Simulation summary

| crystal | symmetry | theory | result |
|---|---|---|---|
| SnMo₂O₇ | No. 14 | r2SCAN+rVV10 | density 6.03 g/cm³; energy above competing phases 26 meV/atom; cohesive energy 5.59 eV/atom; states at Fermi level 0.29 per eV per atom |
| LiMgNbO₄ | No. 91 | r²SCAN | density 4.00 g/cm³; energy above competing phases 17 meV/atom; cohesive energy 5.85 eV/atom |
| KP | P212121 | r2SCAN+rVV10 | density 2.14 g/cm³; energy above competing phases -10 meV/atom; cohesive energy 2.80 eV/atom |
| NbMoC₂ | No. 166 | r²SCAN | density 8.25 g/cm³; energy above competing phases 89 meV/atom; cohesive energy 7.13 eV/atom; states at Fermi level 0.31 per eV per atom |